pristine (100) surface of TiN, reaction Mo(cht)(CO)3 → C10H7MoO3* + H* (by C-H scission, on the surface's metal atoms; Mo(cht)(CO)3 = tricarbonyl(cycloheptatriene)molybdenum) at a full inhibitor layer of bis(dimethylamino)dimethylsilane (bound by SiMe2(NMe2)2 → SiC4H12N* + C2H6N*; 1.1 per nm²), less one molecule per cell,, cell footprint 1.78 nm² | optB88-vdW//r²SCAN+rVV10 (remark: not checked against measurements) | transition-state energy (relative to the separated reactants) -0.55 eV | activation barrier (from the adsorbed state) 1.37 eV | shift of the transition-state energy by the inhibitor (inhibited less uninhibited surface, each at its best site) -0.10 eV | reaction energy (from the separated reactants to the adsorbed products) -0.98 eV
amorphous HfO2 with 6.7 F per nm², (cyclopentadienyl)tris(dimethylamido)hafnium adsorbed, 1.19 nm² cell, gas at 10 Pa | transition-state theory on rev-vdW-DF2//r²SCAN+rVV10 (remark: not checked against measurements; one patch of a glass that a learned potential made; the slab has a lower form) | log10 of the equilibrium fractional coverage by the intact molecule, ignoring reactions (250 °C) -3.9
methylated amorphous SiO2 (a model of SiOCH), with 2.8 Si-CH3 and 1.4 OH per nm², carrying the product of O-H* + Mo(C6H6)2 → O-Mo(C6H6)(C6H6·H)*, reaction Mo(C6H6)(C6H6·H)* + H2 → MoH(C6H6)* + C6H6·H2, lateral cell area 1.45 nm², under 10 Pa of gas | transition-state theory on HSE06-D3(BJ)//r²SCAN+rVV10 (remark: not checked against measurements; a lower path may exist; one patch of a glass that a learned potential made; the slab may have a lower form; with estimated vibrations) | log10 of the net rate per site in s⁻¹, ignoring competing reactions (150 °C) -7.5 | log10 of the net rate per site in s⁻¹, ignoring competing reactions (250 °C) -5.6 | log10 of the net rate per site in s⁻¹, ignoring competing reactions (350 °C) -4.3 | log10 of the net rate per site in s⁻¹, ignoring competing reactions (450 °C) -3.3
bare W(110) surface, H2O adsorbed on a full inhibitor layer of butyl(dimethylamino)dimethylsilane (bound by SiMe2(nBu)(NMe2) → SiC8H20N* + ½ H2; 2.0 per nm²), cell footprint 1.48 nm² | r²SCAN+rVV10 (remark: this method missed its lab check on layers' densities and losses) | molecular adsorption energy (negative if bound) -0.25 eV